DFT results

Calculations on the (10-10) BaPdO3 surface (space group P6_3mc, No. 186) (thickness t = 14.7 Å) with DFT-PBEsol yield a γ_surf of 0.49 J/m2.
Calculations on the (11-20) ZrAuIn surface (space group P6_3mc, No. 186) (thickness t = 9.1 Å) with DFT (LDA) (remark: doubtful: it includes the strain energy of another functional's geometry) yield a γ_surf of 1.88 J/m2.
Calculations on the (001) surface of NiCu (space group C2/m) (8.5 Å film) with DFT-r2SCAN (remark: doubtful: it includes the strain energy of another functional's geometry) yield a γ_surf of 2.02 J/m2.
With DFT (LDA), we obtain for the (11-20) surface of YGaGe (space group P3m1) (10.3 Å film) (remark: doubtful: it includes the strain energy of another functional's geometry) a γ_surf of 1.25 J/m2.
With DFT-r2SCAN, we obtain for the (100) La4In2O surface (space group I4/mmm, No. 139) (thickness t = 12.2 Å) a γ_surf of 0.90 J/m2.
Calculations on the (10-10) Ca3PtAl3Sn2 surface (space group P-62m, No. 189) (thickness t = 12.5 Å) with r²SCAN+SOC (remark: doubtful: it includes the strain energy of another functional's geometry) yield a γ_surf of 0.90 J/m2.
With WC, we obtain for the (010) Au3Cu2In surface (space group Cmmm, No. 65) (thickness t = 12.9 Å) (remark: doubtful: it includes the strain energy of another functional's geometry) a γ_surf of 1.12 J/m2.
Calculations on the (101) Ti4WGe3 surface (space group I4/mcm, No. 140) (thickness t = 9.0 Å) with DFT-HSE06 (remark: doubtful: it includes the strain energy of another functional's geometry) yield a γ_surf of 2.07 J/m2.
With PET-OMat-S (machine-learned potential), we obtain for the (101) Fe3Co2Pd surface (space group P4/mmm, No. 123) (thickness t = 10.4 Å) a γ_surf of 2.17 J/m2.
With DFT-PBEsol, we obtain for the (100) surface of LaRhPF (space group P4/nmm) (9.7 Å film) a γ_surf of 1.22 J/m2.
With DFT-r2SCAN, we obtain for the (010) surface of Ti3ZnAl (space group Cmcm) (10.3 Å film) a γ_surf of 2.49 J/m2.
With LAK, we obtain for the (11-20) MgZn2P2 surface (space group P-3m1, No. 164) (thickness t = 9.8 Å) (remark: doubtful: it includes the strain energy of another functional's geometry) a γ_surf of 0.80 J/m2.
With DFT-r2SCAN, we obtain for the (010) double perovskite Y2CoMnO6 surface (thickness t = 5.6 Å) a γ_surf of 1.45 J/m2.
With HSE12s, we obtain for the (110) V4CrMn surface (space group P4/mmm, No. 123) (thickness t = 4.1 Å) (remark: doubtful: it includes the strain energy of another functional's geometry) a γ_surf of 3.42 J/m2.
With DFT-PBEsol, we obtain for the (10-10) surface of TiCoAl (space group P63/mmc) (7.2 Å film) a γ_surf of 2.52 J/m2.
With DFT (LDA), we obtain for the (100) InBi surface (space group P4/nmm, No. 129) (thickness t = 7.3 Å) (remark: doubtful: it includes the strain energy of another functional's geometry) a γ_surf of 0.55 J/m2.
With DFT-r2SCAN, we obtain for the (10-11) MgFe6Ge4 surface (space group R-3m, No. 166) (thickness t = 4.2 Å) (remark: doubtful) a γ_surf of 1.26 J/m2.
Calculations on the (10-10) MgLaPd2Ge2 surface (space group P-3m1, No. 164) (thickness t = 11.2 Å) with DFT-HSE06 (remark: doubtful: it includes the strain energy of another functional's geometry) yield a γ_surf of 1.43 J/m2.
Calculations on the (11-20) surface of SrCa2N2 (space group P-3m1) (9.8 Å film) with PET-OMat-S (machine-learned potential) yield a γ_surf of 0.89 J/m2.
Calculations on the (10-10) surface of YPd2Sn (space group P63/mmc) (11.8 Å film) with DFT-r2SCAN yield a γ_surf of 1.50 J/m2.
Calculations on the (110) surface of TaCu5 (space group P4/mmm) (7.7 Å film) with DFT-r2SCAN yield a γ_surf of 1.98 J/m2.
With DFT-HSE06, we obtain for the (100) GaAl2AsSb2 surface (space group I-4m2, No. 119) (thickness t = 6.4 Å) a γ_surf of 0.67 J/m2.
Calculations on the (10-10) surface of TiPo (space group P63/mmc) (12.9 Å film) with DFT-HSE06 (remark: doubtful: it includes the strain energy of another functional's geometry) yield a γ_surf of -0.25 J/m2.
Calculations on the (110) K2PdF4 surface (space group C2/m, No. 12) (thickness t = 5.0 Å) with DFT-HSE06 yield a γ_surf of 0.30 J/m2.
Calculations on the (10-10) surface of Ti6NO (space group P-31c) (8.9 Å film) with SevenNet-l3i5 (machine-learned potential) yield a γ_surf of 1.08 J/m2.
Calculations on the (110) surface of Ge2C (space group I41/amd) (14.7 Å film) with HISS (remark: doubtful: it includes the strain energy of another functional's geometry) yield a γ_surf of 1.58 J/m2.
Calculations on the (100) Y2Pd2Au surface (space group P4/mbm, No. 127) (thickness t = 14.8 Å) with rMS-RPBEl (remark: doubtful: it includes the strain energy of another functional's geometry) yield a γ_surf of 1.14 J/m2.
Calculations on the (001) surface of Fe2Pd8Al (space group C2/m) (17.4 Å film) with EAM (force field) yield a γ_surf of 1.94 J/m2.
With PET-MAD-S 1.6 (machine-learned potential), we obtain for the (100) HfGaAl surface (space group P4/nmm, No. 129) (thickness t = 5.8 Å) a γ_surf of 1.79 J/m2.
Calculations on the (11-20) Ba2AuO2I surface (space group R-3m, No. 166) (thickness t = 4.3 Å) with rev-vdW-DF2 (remark: doubtful: it includes the strain energy of another functional's geometry) yield a γ_surf of 0.48 J/m2.
Calculations on the (110) IrRhNi2Al4 surface (space group P4/mmm, No. 123) (thickness t = 6.2 Å) with PET-OMat-S (machine-learned potential) yield a γ_surf of 1.62 J/m2.
Calculations on the (010) SrCuBiSe3 surface (space group P2_1/m, No. 11) (thickness t = 6.1 Å) with DFT-PBEsol yield a γ_surf of 0.61 J/m2.